| Crystal | System | Functional | Remark | Result |
|---|---|---|---|---|
| gaseous CrOCl2⁻ | quartet, anion of: dichlorooxochromium | ωB97X-D3(BJ) | - | Cr-O distance 1.605 Å; Cr-Cl distance (center to ligand) 2.274 Å; Cl-Cr-Cl angle 121 degrees; Cl-Cr-O angle 120 degrees |
| gaseous CrO2H2⁻ | doublet, anion of: dihydridodioxochromium | ωB97X-D3(BJ) | - | Cr-O distance (center to ligand) 1.589 Å; Cr-H distance (center to ligand) 1.601 Å; H-Cr-H angle 94 degrees; smallest H-Cr-O angle 108 degrees; largest H-Cr-O angle 109 degrees; O-Cr-O angle 125 degrees |
| gaseous CrO3⁻ | doublet, anion of: chromium trioxide | ωB97X-D3(BJ) | - | Cr-O distance (center to ligand) 1.608 Å; O-Cr-O angle 120 degrees |
| gaseous CrOF3⁺ | singlet, cation of: trifluorooxochromium | ωB97X-D3(BJ) | - | Cr-O distance 1.488 Å; Cr-F distance (center to ligand) 1.638 Å; F-Cr-F angle 111 degrees; F-Cr-O angle 108 degrees |
| gaseous Cr(acac)⁻ | septet, anion of: (acetylacetonato)chromium | ωB97X-D3(BJ) | - | Cr-O distance (center to ligand) 2.193 Å; O-Cr-O angle 83 degrees |
| product complex of the gas-phase oxygen transfer CrO2Cl2 + CO → CrOCl2 + CO2 | spin multiplicity 1 | ωB97X-D3(BJ) | spin-contaminated | Cr-O distance (bond that the reaction breaks) 2.20 Å; Cr-O Mayer bond order (bond that the reaction breaks) 0.20; C-O distance (bond that the reaction forms) 1.18 Å; C-O Mayer bond order (bond that the reaction forms) 1.73 |
| gaseous CrO2(NH2)2 | - | PBE0-D3(BJ) | - | Cr-O distance (centre to ligand) 1.550 Å; Cr-N distance (centre to ligand) 1.799 Å; intrinsic atomic orbital charge on the central Cr 1.44 e; Bader charge on the central Cr 2.11 e |
| gaseous Cr(OH)2 | name: dihydroxochromium | ωB97X-D3(BJ) | - | Cr-O distance (center to ligand) 1.811 Å; O-Cr-O angle 147 degrees |
| gaseous CrOF3⁻ | triplet, anion of: trifluorooxochromium | ωB97X-D3(BJ) | - | Cr-O distance 1.570 Å; Cr-F distance (center to ligand) 1.810 Å; F-Cr-F angle 104 degrees; F-Cr-O angle 115 degrees |
| gaseous CrO2F⁻ | triplet, anion of: fluorodioxochromium | ωB97X-D3(BJ) | - | Cr-O distance (center to ligand) 1.609 Å; Cr-F distance 1.841 Å; F-Cr-O angle 117 degrees; O-Cr-O angle 126 degrees |
| gaseous CrOCl2 | name: dichlorooxochromium | ωB97X-D3(BJ) | - | Cr-O distance 1.520 Å; Cr-Cl distance (center to ligand) 2.138 Å; Cl-Cr-Cl angle 120 degrees; Cl-Cr-O angle 120 degrees |
| gaseous CrOF4 | name: tetrafluorooxochromium | ωB97X-D3(BJ) | - | Cr-O distance 1.500 Å; Cr-F distance (center to ligand) 1.720 Å; smallest F-Cr-F angle 86 degrees; largest F-Cr-F angle 150 degrees; F-Cr-O angle 105 degrees |
| gaseous CrO2Br2 | name: dibromodioxochromium | ωB97X-D3(BJ) | - | Cr-O distance (center to ligand) 1.530 Å; Cr-Br distance (center to ligand) 2.250 Å; Br-Cr-Br angle 111 degrees; Br-Cr-O angle 109 degrees; O-Cr-O angle 109 degrees |
| gaseous Cr(OH)⁻ | quintet, anion of: hydroxochromium | ωB97X-D3(BJ) | - | Cr-O distance 1.887 Å |
| gaseous CrO2Et2 | - | PBE0-D3(BJ) | - | Cr-O distance (centre to ligand) 1.551 Å; Cr-C distance (centre to ligand) 1.961 Å; intrinsic atomic orbital charge on the central Cr 1.36 e; Bader charge on the central Cr 1.87 e |